DFT results

beryllium tungsten nitride Be$_3$WN$_4$ (P$\bar{4}$3m) | DFT (r2SCAN) | modulus of rigidity: 119 GPa | E: 297 GPa